Computed values

With AM05, we obtain for Cu2HgSiSeSTe2 (Cm) an energy of mixing ΔE_mix (reference states: Cu2HgSiS2Te2 and Cu2HgSiSe2Te2, both in space group Fmm2) of -2.861 meV/atom.